Computed values

Within DFT-r2SCAN, an O atom (bonded to 2 In, 1 Ga and 1 Zn; 3.20 Å from the defect) at an O vacancy (charge 0; the missing O was bonded to 2 In and 1 Zn; nearest metals In at 1.7 Å, In at 2.0 Å, Zn at 2.6 Å, Ga at 3.4 Å and Ga at 3.7 Å) in amorphous InGaZnO4 (remark: such values missed their lab check; a learned potential made the glass) is found to have a ¹⁷O NMR quadrupolar coupling parameter C_Q of -1.80 MHz and an asymmetry ηQ of the quadrupole coupling tensor of 0.84.